{"formula": "YNiSi", "sg": "#194", "xc": "r2SCAN", "elastic constant C33 [GPa]": 125.5, "elastic constant C44 [GPa]": 54.44, "Poisson's ratio (Hill average)": 0.325, "longitudinal speed of sound in a polycrystal [km/s]": 5.681, "transverse speed of sound in a polycrystal [km/s]": 2.892, "elastic Debye temperature [K]": 367.1}
{"formula": "Ba₂ZrMnO₆", "sg": "#225", "xc": "r2SCAN", "remark": "not the ground state", "energy of formation [eV/atom]": -3.09}